Task: estimate the DFT (r2SCAN) result for VCo2Al3 (P4/mmm).
Answer: quadrupole coupling size (Co) 25.5 MHz and highest NQR line (Co) 5.47 MHz